rubidium cerium nickel sulfide (RbCeNiS$_{3}$) [Cmcm] was studied in r²SCAN+rVV10, where its unsigned quadrupole coupling constant (QCC) of Ni equals 56.2 MHz and its highest NQR transition frequency for Ni equals 31.2 MHz.
bismuth zinc fluoride (BiZnF$_{5}$) [C2/c] was studied in r2SCAN meta-GGA, where its unsigned quadrupole coupling constant (QCC) of Zn equals 20.9 MHz and its highest NQR transition frequency for Zn equals 6.21 MHz.
GeMnN$_{2}$ [Pna2$_{1}$] was studied in r2SCAN meta-GGA, where its unsigned quadrupole coupling constant (QCC) of Ge equals 3.75 MHz and its highest NQR transition frequency for Ge equals 0.588 MHz.
the Ba-Ca-Au-In compound BaCaAu$_{4}$In$_{2}$ [R$\bar{3}$m] was studied in r2SCAN meta-GGA, where its unsigned quadrupole coupling constant (QCC) of Ca equals 0.641 MHz, its highest NQR transition frequency for Ca equals 0.137 MHz, its In-site V$_{zz}$ equals 14.0 ×10²¹ V/m², its EFG asymmetry parameter η at the In site equals 0.00, its unsigned quadrupole coupling constant (QCC) of In equals 262 MHz and its highest NQR transition frequency for In equals 43.6 MHz.
Within r2SCAN meta-GGA, BaBe$_{2}$Ge$_{2}$O$_{7}$ [Pmn2$_{1}$] is found to have an unsigned quadrupole coupling constant (QCC) of Be of 0.266 MHz, a highest NQR transition frequency for Be of 0.140 MHz, a Ge-site V$_{zz}$ of 6.27 ×10²¹ V/m², an EFG asymmetry parameter η at the Ge site of 0.61, an unsigned quadrupole coupling constant (QCC) of Ge of 29.7 MHz and a highest NQR transition frequency for Ge of 4.80 MHz.
the La-Cu-Al compound LaCuAl$_{2}$ [Cmcm] was studied in r2SCAN meta-GGA, where its unsigned quadrupole coupling constant (QCC) of Cu equals 4.64 MHz and its highest NQR transition frequency for Cu equals 2.67 MHz.
calcium indium gallium selenide (Ca$_{2}$InGaSe$_{5}$) [Cmc2$_{1}$] was studied in r²SCAN+rVV10, where its unsigned quadrupole coupling constant (QCC) of Ga equals 13.7 MHz and its highest NQR transition frequency for Ga equals 7.31 MHz.
ClH$_{2}$STl [Pmma] was studied in r²SCAN+rVV10, where its unsigned quadrupole coupling constant (QCC) of Cl equals 3.32 MHz and its highest NQR transition frequency for Cl equals 1.72 MHz.
Within r²SCAN+U+rVV10, (NH$_{4}$)$_{2}$Ni(H$_{2}$P$_{2}$O$_{7}$)$_{2}$·2H$_{2}$O [P$\bar{1}$] is found to have an unsigned quadrupole coupling constant (QCC) of Ni of 11.2 MHz and a highest NQR transition frequency for Ni of 6.28 MHz.
LiPb2BiSe4 [P2/m] was studied in r²SCAN+rVV10, where its unsigned quadrupole coupling constant (QCC) of Bi equals 165 MHz and its highest NQR transition frequency for Bi equals 27.4 MHz.
Gd$_{2}$Ge$_{2}$O$_{7}$ [C2/m] was studied in r2SCAN meta-GGA, where its unsigned quadrupole coupling constant (QCC) of Ge equals 29.4 MHz and its highest NQR transition frequency for Ge equals 4.89 MHz.
Within r2SCAN meta-GGA, barium platinum gallium germanide (BaPt$_{2}$GaGe) [I4mm] is found to have an unsigned quadrupole coupling constant (QCC) of Ga of 20.6 MHz, a highest NQR transition frequency for Ga of 10.3 MHz, a Ge-site V$_{zz}$ of 4.67 ×10²¹ V/m², an EFG asymmetry parameter η at the Ge site of 0.00, an unsigned quadrupole coupling constant (QCC) of Ge of 22.1 MHz and a highest NQR transition frequency for Ge of 3.69 MHz.
Within r²SCAN+rVV10, FrSbSnTe$_{3}$ [P2$_{1}$/m] is found to have an unsigned quadrupole coupling constant (QCC) of Sb of 29.2 MHz and a highest NQR transition frequency for Sb of 8.20 MHz.
strontium rhodium ruthenium oxide (SrRhRuO$_{6}$) [P312] was studied in r2SCAN meta-GGA, where its unsigned quadrupole coupling constant (QCC) of O equals 3.33 MHz and its highest NQR transition frequency for O equals 0.926 MHz.
BCo$_{2}$ScSi [I4mm] was studied in r2SCAN meta-GGA, where its unsigned quadrupole coupling constant (QCC) of B equals 0.465 MHz and its highest NQR transition frequency for B equals 0.233 MHz.
AsSe$_{3}$Sr [P2$_{1}$/c] was studied in r²SCAN+rVV10, where its unsigned quadrupole coupling constant (QCC) of As equals 7.85 MHz and its highest NQR transition frequency for As equals 4.38 MHz.
Within r2SCAN meta-GGA, hafnium vanadium germanide (Hf$_{2}$VGe$_{2}$) [P4/mbm] is found to have an unsigned quadrupole coupling constant (QCC) of V of 0.889 MHz, a highest NQR transition frequency for V of 0.179 MHz, a Ge-site V$_{zz}$ of 7.59 ×10²¹ V/m², an EFG asymmetry parameter η at the Ge site of 0.21, an unsigned quadrupole coupling constant (QCC) of Ge of 36.0 MHz and a highest NQR transition frequency for Ge of 5.97 MHz.
Within r2SCAN meta-GGA, the Hf-Mn-Ga compound Hf$_{6}$MnGa$_{2}$ [P$\bar{6}$2m] is found to have an unsigned quadrupole coupling constant (QCC) of Ga of 36.5 MHz and a highest NQR transition frequency for Ga of 18.2 MHz.
Within r²SCAN+rVV10, AuKCl₂ [#166] is found to have an unsigned quadrupole coupling constant (QCC) of Cl of 33.0 MHz and a highest NQR transition frequency for Cl of 16.5 MHz.
Within r²SCAN+rVV10, calcium indium selenide (CaInSe$_{2}$) [P4/mmm] is found to have an unsigned quadrupole coupling constant (QCC) of In of 21.4 MHz and a highest NQR transition frequency for In of 3.56 MHz.
rubidium manganese plutonium bromide (RbMn$_{2}$PuBr$_{8}$) [P$\bar{3}$] was studied in r²SCAN+U, where its unsigned quadrupole coupling constant (QCC) of Mn equals 27.7 MHz and its highest NQR transition frequency for Mn equals 8.31 MHz.
barium gallium telluride (BaGa$_{2}$Te$_{4}$) [Cccm] was studied in r²SCAN+rVV10, where its unsigned quadrupole coupling constant (QCC) of Ga equals 3.00 MHz and its highest NQR transition frequency for Ga equals 1.53 MHz.
cesium rubidium zinc arsenide (CsRbZn$_{2}$As$_{2}$) [P$\bar{3}$m1] was studied in r²SCAN+rVV10, where its unsigned quadrupole coupling constant (QCC) of Rb equals 17.3 MHz, its highest NQR transition frequency for Rb equals 8.65 MHz, its Zn-site V$_{zz}$ equals 12.7 ×10²¹ V/m², its EFG asymmetry parameter η at the Zn site equals 0.00, its unsigned quadrupole coupling constant (QCC) of Zn equals 37.6 MHz and its highest NQR transition frequency for Zn equals 11.3 MHz.
sodium thallium indium iodide (NaTl$_{2}$InI$_{6}$) [R3] was studied in r²SCAN+rVV10, where its unsigned quadrupole coupling constant (QCC) of In equals 6.97 MHz and its highest NQR transition frequency for In equals 1.16 MHz.